Simulation summary

[RPBE//r²SCAN+rVV10] α-cristobalite SiO₂(101) surface with a single-silanol density of 4.9 nm⁻², reaction O-H* + VOCl3 → O-VCl3(OH)* (addition across a double bond), surface cell area 1.63 nm² (remark: not checked against measurements): pre-reaction adsorption energy, negative when bound = 0.44 eV, reaction energy relative to the separated reactants = 0.91 eV
[CCSD(T)//ωB97X-D3(BJ)] gaseous Rh(EtCp), name: (ethylcyclopentadienyl)rhodium (remark: not checked against measurements): VIE = 6.37 eV, IP_ad = 6.17 eV, vertical first electron affinity = 0.74 eV, electron affinity (adiabatic) = 0.77 eV, VDE of the anion = 0.83 eV